Relaxed structures from a DFT study of the gas-phase reaction Hf(CH3O)(MeCp)2(CH3) + SiH3NHSiH3 → Hf(N(SiH3)2)(CH3O)(MeCp)2 + CH4; second reactant: a molecular model of an imide bridge, surface modeled: silicon nitride

They can include metastable forms and fragments. Learned potentials proposed many of the starting structures.

The reactants' complex (14 C, 27 H, 1 Hf, 1 N, 1 O and 2 Si atoms, singlet), relaxed in ωB97X-D3(BJ):
46
pbc="F F F"
Hf 0.712 0.725 0.568
C 1.228 -1.396 1.174
H 1.925 -1.45 2.029
H 1.704 -1.946 0.343
H 0.326 -1.959 1.466
C 2.643 -0.224 -2.214
H 2.138 0.188 -3.098
H 2.132 -1.159 -1.938
H 3.675 -0.478 -2.502
C 2.635 0.765 -1.08
C 2.052 2.06 -1.084
H 1.521 2.513 -1.922
C 2.257 2.653 0.188
H 1.935 3.648 0.49
C 2.969 1.723 0.988
H 3.295 1.874 2.017
C 3.202 0.565 0.204
H 3.725 -0.332 0.532
C -2.679 1.75 0.384
H -2.403 2.46 -0.41
H -3.574 2.141 0.894
H -2.951 0.799 -0.094
C -1.556 1.564 1.363
C -1.269 0.392 2.1
H -1.812 -0.55 2.027
C -0.149 0.649 2.942
H 0.307 -0.063 3.629
C 0.27 1.974 2.714
H 1.101 2.48 3.203
C -0.577 2.532 1.712
H -0.529 3.549 1.32
C -0.74 0.333 -2.343
H -1.818 0.548 -2.456
H -0.533 -0.627 -2.849
H -0.178 1.125 -2.869
O -0.388 0.265 -0.995
Si -3.446 -2.252 -0.433
H -4.019 -3.603 -0.661
H -3.867 -1.782 0.919
H -4.034 -1.294 -1.412
N -1.743 -2.358 -0.596
H -1.23 -1.479 -0.549
Si -0.781 -3.76 -0.851
H 0.407 -3.4 -1.673
H -0.289 -4.396 0.402
H -1.594 -4.772 -1.576
